substitutional P on the Si site with added H near the Si4O5N2/Si(001) interface, located in Si, interface 1 at a distance of 3.5 Å by hybrid DFT (HSE06) (remark: one site in one model; this method missed its lab check) => isotropic P-31 hyperfine coupling of the atom with the most spin at charge state +1 428.2 MHz